Task: estimate the r²SCAN with spin–orbit coupling result for Ba₄B₁₁O₂₀F (Cmc2₁).
Answer: spin-orbit-induced spin splitting in the valence band 0.00 meV and magnitude of the conduction-band spin splitting 0.00 meV